formula; system; functional; remark; result
the reaction (CH3)3CNH2* → CH3C(CH2)(CH3)NH2* + H* on Ir(111) precovered with 1.9 (EtCp) per nm²; 1.61 nm² cell; harmonic transition-state theory on RPBE//rev-vdW-DF2; may be too fast, as any rise to the separated fragments isn't counted; "log10 of the forward rate constant in s⁻¹ (200 °C) 0.0; log10 of the forward rate constant in s⁻¹ (300 °C) 2.1; log10 of the forward rate constant in s⁻¹ (400 °C) 3.7"
CH2OH(ads) → CH2(ads) + OH(ads) on Rh(100); -; harmonic transition-state theory on rev-vdW-DF2; this method missed its lab check on barriers; "log10 of the forward rate constant in s⁻¹ (200 °C) 7.4; log10 of the forward rate constant in s⁻¹ (300 °C) 8.3; log10 of the forward rate constant in s⁻¹ (400 °C) 9.0; log10 of the backward rate constant in s⁻¹ (300 °C, per site at unit coverages) 2.2"
cleavage reaction N2H4(a) → 2 NH2(a) on the CO-covered Mo(110) facet (12.5 CO per square nanometre); surface cell area 1.12 nm²; harmonic transition-state theory on r²SCAN+rVV10//rev-vdW-DF2; the same calculation in rev-vdW-DF2 missed its lab check on clean surfaces' barriers; "log10 of the forward rate constant in s⁻¹ (200 °C) -2.2; log10 of the forward rate constant in s⁻¹ (300 °C) 0.6; log10 of the forward rate constant in s⁻¹ (400 °C) 2.5; log10 of the backward rate constant in s⁻¹ (300 °C, per site at unit coverages) -16.1"
H2O* → OH* + H* on Ru(0001) with 1.3 2,4-dimethylpentadienyl ligands per nm² preadsorbed; 1.59 nm² cell, dmpd: 2,4-dimethylpentadienyl; harmonic transition-state theory on RPBE//rev-vdW-DF2; -; "log10 of the forward rate constant in s⁻¹ (200 °C) 6.1; log10 of the forward rate constant in s⁻¹ (300 °C) 7.2; log10 of the forward rate constant in s⁻¹ (400 °C) 7.9; log10 of the backward rate constant in s⁻¹ (300 °C, per site at unit coverages) 5.2"